Simulation summary

At the r2SCAN level, tetragonal Na<sub>2</sub>Au (I4/mcm) shows a modulus of elasticity in shear of 12 GPa and a Young's modulus of elasticity of 32 GPa. At the r2SCAN level, monoclinic Ga<sub>7</sub>Al<sub>24</sub>RuN<sub>32</sub> (Cm) shows a modulus of elasticity in shear of 118 GPa and a Young's modulus of elasticity of 298 GPa. At the r2SCAN level, a (0 0 1) slab of orthorhombic MgIrSi (Pnma) shows a γ<sub>surf</sub> of 1.49 J m-2. At the r2SCAN level, a (1 0 0) slab of monoclinic ZnInGaO<sub>4</sub> (IGZO) (C2/m) shows a VBM depth below vacuum of 6.94 eV.